Computed values

[r²SCAN] a-InGaZnO4 at a low density of 5.24 g/cm³, Zn atom (bonded to 3 O; 2.57 Å from the defect) at an O vacancy (charge 0; the missing O was bonded to 2 In and 2 Zn; nearest metals In at 1.8 Å, In at 2.2 Å, Zn at 2.5 Å and Zn at 2.6 Å) (remark: not checked against measurements; a learned potential made the glass; with the core hole its sign may differ): initial-state contribution to the Zn 1s binding energy shift from the average over Zn atoms in the defect-free film = 0.66 eV, initial-state chemical shift of the Zn 1s XPS binding energy from the same atom's defect-free value = -0.14 eV
[r²SCAN] amorphous indium zinc oxide with an atomic In:Zn ratio of 1:3, Zn atom (bonded to 4 O; 3.92 Å from the defect) at an O vacancy (charge 0; the missing O was bonded to 1 In and 3 Zn; nearest metals Zn at 1.6 Å, Zn at 1.8 Å, In at 1.9 Å, Zn at 3.1 Å and Zn at 3.2 Å) (remark: not checked against measurements; a learned potential made the glass; it may ionize in a larger cell; with the core hole its sign may differ): initial-state contribution to the Zn 1s binding energy shift from the average over Zn atoms in the defect-free film = 0.18 eV, initial-state chemical shift of the Zn 1s XPS binding energy from the same atom's defect-free value = 0.07 eV
[r²SCAN] amorphous InGaZnO_x (In/Ga/Zn molar ratio 1/3/6), Zn atom (neighbours O at 1.85, 1.88 and 1.93 Å; nearest metal Zn at 2.81 Å; 2.71 Å from the defect) at interstitial H (charge +1; as a hydroxyl; nearest metals Ga at 2.4 Å, Zn at 2.6 Å, Zn at 2.7 Å, Zn at 2.8 Å and Ga at 3.2 Å) (remark: not checked against measurements; a learned potential made the glass; without the cell's charged background, about 0.2 eV higher per unit of positive charge; with the core hole its sign may differ): initial-state contribution to the Zn 1s binding energy shift from the average over Zn atoms in the defect-free film = 0.50 eV, initial-state chemical shift of the Zn 1s XPS binding energy from the same atom's defect-free value = 0.71 eV
[r²SCAN] amorphous InGaZnO_x (In/Ga/Zn molar ratio 4/2/3), Zn atom (bonded to 4 O; 3.22 Å from the defect) at interstitial H (charge -1; as H on metal; nearest metals Ga at 1.8 Å, In at 1.8 Å, Zn at 2.5 Å, In at 2.8 Å and Ga at 2.8 Å) (remark: not checked against measurements; a learned potential made the glass; usually not the lowest form at this charge; without the cell's charged background, about 0.2 eV higher per unit of positive charge; with the core hole its sign may differ): initial-state contribution to the Zn 1s binding energy shift from the average over Zn atoms in the defect-free film = 0.06 eV, initial-state chemical shift of the Zn 1s XPS binding energy from the same atom's defect-free value = -0.03 eV
[r²SCAN] amorphous indium zinc oxide with an atomic In:Zn ratio of 2:1, Zn atom (neighbours O at 1.93, 1.94 and 2.02 Å; H at 1.56 Å; nearest metal Zn at 2.75 Å; 1.56 Å from the defect) at an O vacancy holding one H (charge -1; as H on metal; the missing O was bonded to 3 In and 1 Zn; nearest metals In at 1.8 Å, In at 2.0 Å, Zn at 2.1 Å, In at 3.2 Å and In at 3.4 Å) (remark: not checked against measurements; a learned potential made the glass; it may ionize in a larger cell; metals trap two of the electrons, and in HSE06 such forms are almost never as stable as charge +1; includes a lasting rearrangement of the glass; without the cell's charged background, about 0.2 eV higher per unit of positive charge; with the core hole its sign may differ): initial-state contribution to the Zn 1s binding energy shift from the average over Zn atoms in the defect-free film = 0.78 eV, initial-state chemical shift of the Zn 1s XPS binding energy from the same atom's defect-free value = 0.61 eV
[r²SCAN] amorphous InGaZnO_x (In/Ga/Zn molar ratio 1/1/4), Zn atom (bonded to 4 O; 2.20 Å from the defect) at interstitial H (charge -1; as a hydroxyl; nearest metals Zn at 2.2 Å, Zn at 2.3 Å, In at 2.5 Å, Zn at 2.7 Å and Zn at 2.9 Å) (remark: not checked against measurements; a learned potential made the glass; metals trap two of the electrons, and in HSE06 such forms are almost never as stable as charge +1; includes a lasting rearrangement of the glass; without the cell's charged background, about 0.2 eV higher per unit of positive charge; with the core hole its sign may differ): initial-state contribution to the Zn 1s binding energy shift from the average over Zn atoms in the defect-free film = 0.39 eV, initial-state chemical shift of the Zn 1s XPS binding energy from the same atom's defect-free value = 0.29 eV